crystal & symmetry & theory & valence spin splitting [meV] & valence spin splitting coefficient α [eV Å] & conduction spin splitting [meV] & conduction spin splitting coefficient α [eV Å] \\
\hline
C₁₆H₁₇NO₃S₂ & P1̄ & r2SCAN + spin-orbit coupling & 0.00 & 0.00 & 0.00 & 0.00 \\